| Compound | Space group | System | Theory | Remark | Energy relative to the Pm order with 54% unlike pairs [meV/atom] |
|---|---|---|---|---|---|
| Pd3PtNi6 | Cm | Cm order with 41% unlike pairs | r²SCAN+rVV10 | doubtful: it includes the strain energy of another functional's geometry | -15.79 |
| Hf4Se5S3 | Pm, no. 6 | Pm ordering, 33% unlike pairs | r²SCAN+D3(BJ) | - | -1.135 |